DFT results

Within GGA-PBEsol, the magnesium manganese rhodium phosphide Mg4MnRh6P6 in No. 229 is found to have a shear modulus of 89 GPa and a Young's modulus of 224 GPa.